Simulation summary

| Compound | Symmetry | Theory | Remark | Result |
|---|---|---|---|---|
| Ge₁₋ₓSnₓ (x = 0.125)/Si₀.₂₅Ge₀.₆₂₅Sn₀.₁₂₅ heterostructure on a (001) Ge₀.₈₇₅Sn₀.₁₂₅ substrate | - | HSE06+SOC | - | conduction band offset of Si₀.₂₅Ge₀.₆₂₅Sn₀.₁₂₅ with respect to Ge₀.₈₇₅Sn₀.₁₂₅ 0.259 eV; valence band offset of Ge₀.₈₇₅Sn₀.₁₂₅ with respect to Si₀.₂₅Ge₀.₆₂₅Sn₀.₁₂₅ 0.139 eV; calculated band gap of Ge₀.₈₇₅Sn₀.₁₂₅ 0.268 eV; calculated band gap of Si₀.₂₅Ge₀.₆₂₅Sn₀.₁₂₅ 0.667 eV |
| I4122 CdAs2(110) on R-3m RbDyO2(0001) | - | r²SCAN+rVV10 with HSE06 band edges | 4f levels left out | valence band offset of CdAs₂ with respect to RbDyO₂ 1.09 eV; conduction band offset of CdAs₂ with respect to RbDyO₂ -3.04 eV |
| Pnma YScO3(001) on Fm-3m Mg2Sn(110) | - | r²SCAN+rVV10 with HSE06 band edges | - | valence band offset of YScO₃ with respect to Mg₂Sn -4.40 eV; conduction band offset of YScO₃ with respect to Mg₂Sn 1.86 eV |
| 1T-TaS₂–1L-α-In₂Se₃ (tetrahedral In down) interface | - | r²SCAN+rVV10 with HSE06 band edges | this method failed a lab check: a barrier's change between two contacts, against spectra | Ec − EF at the interface 1.16 eV; EF − Ev at the interface 0.380 eV |
| Fm-3m RbH(100) on Pnma SrCaSn(001) | - | r²SCAN+rVV10 | - | work of separation 0.570 J m-2; shortest film–substrate distance 2.28 Å; dipole-induced potential shift at the interface -2.07 eV |
| PbS(100) (Fm3̄m)/Cu₂ZnGeTe₄(001) (I4̄) heterointerface | - | r²SCAN+rVV10 with HSE06 band edges | - | valence band offset of PbS with respect to Cu₂ZnGeTe₄ -0.207 eV; conduction band offset of PbS with respect to Cu₂ZnGeTe₄ -0.153 eV |
| Ir₂P(100) (Fm3̄m)/Si(100) (Fd3̄m) | - | r²SCAN+rVV10 with HSE06 band edges | this method failed a lab check: a barrier's change between two metals on one substrate | Ec − EF at the interface 0.514 eV; EF − Ev at the interface 0.602 eV |
| P63/mmc Ti2AlN(0001) on Fd-3m Ge(111) | - | r²SCAN+rVV10 | this method failed a lab check: work of separation | work of separation 3.29 J m-2 |
| CaₓPb₁₋ₓTiO₃ (x = 0.5)/NaSbO₃ heterostructure on a (001) Sr₀.₅Ca₀.₅GeO₃ substrate | - | a dielectric-dependent hybrid+SOC | - | valence band offset of Ca₀.₅Pb₀.₅TiO₃ with respect to NaSbO₃ 2.81 eV; calculated band gap of Ca₀.₅Pb₀.₅TiO₃ 2.05 eV; calculated band gap of NaSbO₃ 4.22 eV |
| trigonal Ti₂C | R3̄m | DFT-r2SCAN | - | magnetic moment 0.00 Bohr magnetons per atom |
| ZnₓCd₁₋ₓSe (x = 0.125)/ZnSe₁₋ₓTeₓ (x = 0.8125) heterostructure on a (001) Zn₀.₂₅Cd₀.₇₅Se substrate | - | HSE06+SOC | - | conduction band offset of ZnSe₀.₁₈₇₅Te₀.₈₁₂₅ with respect to Zn₀.₁₂₅Cd₀.₈₇₅Se 1.13 eV; valence band offset of Zn₀.₁₂₅Cd₀.₈₇₅Se with respect to ZnSe₀.₁₈₇₅Te₀.₈₁₂₅ -0.696 eV; calculated band gap of Zn₀.₁₂₅Cd₀.₈₇₅Se 1.44 eV; calculated band gap of ZnSe₀.₁₈₇₅Te₀.₈₁₂₅ 1.87 eV |
| W(110) deposited on ZnWO₄(010) (wolframite type) | - | r²SCAN+rVV10 with HSE06 band edges | - | Ec − EF at the interface 0.326 eV |
| InAs/Al0.9375Ga0.0625As0.375Sb0.625 on AlSb(001) | - | HSE06+SOC | - | conduction band offset of Al₀.₉₃₇₅Ga₀.₀₆₂₅As₀.₃₇₅Sb₀.₆₂₅ with respect to InAs 1.14 eV; valence band offset of InAs with respect to Al₀.₉₃₇₅Ga₀.₀₆₂₅As₀.₃₇₅Sb₀.₆₂₅ -0.0998 eV; calculated band gap of InAs 0.175 eV; calculated band gap of Al₀.₉₃₇₅Ga₀.₀₆₂₅As₀.₃₇₅Sb₀.₆₂₅ 1.21 eV |
| DyH₂(111) (Fm3̄m)/GaN(0001)A (P6₃mc) | - | r²SCAN+rVV10 | - | shortest film–substrate distance 1.70 Å; dipole-induced potential shift at the interface -2.54 eV |
| monolayer SnSe on Cu(110) | - | r²SCAN+rVV10 | the sheet didn't stay whole | unrelaxed separation energy per unit area 1.48 J m-2; height of the monolayer above the substrate surface 1.96 Å; contact work function 4.46 eV; change in vacuum level upon adsorption of the 2D material -0.434 eV |
| CaF₂(111) (Fm3̄m)/BaTiO₃(100) (Amm2), fit 3 | - | r²SCAN+rVV10 | - | work of separation 0.834 J m-2; shortest film–substrate distance 2.00 Å; dipole-induced potential shift at the interface -0.0563 eV |
| Hf(101̄0) (P6₃/mmc)/C(100) (Fd3̄m) | - | r²SCAN+rVV10 | this method failed a lab check: work of separation | work of separation 5.40 J m-2 |
| Nb₃Pt(100) (Pm3̄n)/AlN(112̄0) (P6₃mc) | - | r²SCAN+rVV10 | - | shortest film–substrate distance 2.01 Å; dipole-induced potential shift at the interface -0.103 eV |
| TiAl₃(112) (I4/mmm)/4H SiC(112̄0) | - | r²SCAN+rVV10 | - | shortest film–substrate distance 2.06 Å; dipole-induced potential shift at the interface -0.823 eV |
| ScS(100) (Fm3̄m)/NbPd₃(001) (I4/mmm) | - | r²SCAN+rVV10 | - | work of separation 2.04 J m-2; shortest film–substrate distance 2.37 Å; ΔΦ (ScS relative to NbPd₃) -2.00 eV |
| Tm(101̄0) (P6₃/mmc)/PtP₂(100) (Pa3̄) | - | r²SCAN+rVV10 with HSE06 band edges | this method failed a lab check: a barrier's change between two metals on one substrate; 4f levels left out | Ec − EF at the interface 0.975 eV; EF − Ev at the interface 0.782 eV |
| F-43m ZnSe(100) on P63mc ZnS(10-10) | - | r²SCAN+rVV10 | - | work of separation 0.556 J m-2; shortest film–substrate distance 2.28 Å; dipole-induced potential shift at the interface -0.252 eV |
| Hf3P | I-4 | DFT-r2SCAN | - | volumetric mass density 12.40 g/cc; formation energy with respect to competing phases 13 meV atom⁻¹; atomization energy per atom 6.47 eV atom⁻¹; Fermi-level density of states 0.47 per eV per atom |
| BeAl₂O₄(100) (Pnma)/BaSiO₃(001) (P2₁2₁2₁) heterointerface | - | r²SCAN+rVV10 with HSE06 band edges | - | valence band offset of BeAl₂O₄ with respect to BaSiO₃ 0.172 eV; conduction band offset of BeAl₂O₄ with respect to BaSiO₃ 2.12 eV |
| GeS(100) (Pnma)/CaAl₄O₇(100) (C2/c) heterointerface | - | r²SCAN+rVV10 with HSE06 band edges | - | valence band offset of GeS with respect to CaAl₄O₇ 3.34 eV; conduction band offset of GeS with respect to CaAl₄O₇ -0.855 eV |
| Fm-3m CaF2(111) on P63mc GaN(0001)A | - | r²SCAN+rVV10 | - | work of separation 1.26 J m-2; shortest film–substrate distance 1.97 Å; dipole-induced potential shift at the interface 0.817 eV |
| WTe₂/HfS₂ heterobilayer | - | HSE06 with r²SCAN's spin-orbit shift | unreliable, as it has next to no gap | calculated band gap of HfS₂ 2.01 eV; calculated band gap of WTe₂ 1.14 eV |
| HgGe₂O₅ | C2/c | DFT-HSE06 | - | calculated band gap 2.63 eV |
| KF(100) (Fm3̄m)/LaCuO₂(011̄2) (R3̄m) | - | r²SCAN+rVV10 | - | work of separation 0.602 J m-2; shortest film–substrate distance 2.58 Å; dipole-induced potential shift at the interface -1.61 eV |
| C2/c Li3TaO4(001) on F-43m CuI(100) | - | r²SCAN+rVV10 with HSE06 band edges | - | valence band offset of Li₃TaO₄ with respect to CuI -2.91 eV; conduction band offset of Li₃TaO₄ with respect to CuI 0.690 eV |
| Al(111) (Fm3̄m)/MgI₂(0001) (P3̄m1) | - | r²SCAN+rVV10 with HSE06 band edges | this method failed a lab check: a barrier's change between two metals on one substrate | Ec − EF at the interface 1.26 eV; EF − Ev at the interface 2.88 eV |
| ScSe(100) (Fm3̄m)/Rb₂O(100) (Fm3̄m) | - | r²SCAN+rVV10 with HSE06 band edges | this method failed a lab check: a barrier's change between two metals on one substrate | Ec − EF at the interface 2.10 eV; EF − Ev at the interface 0.649 eV |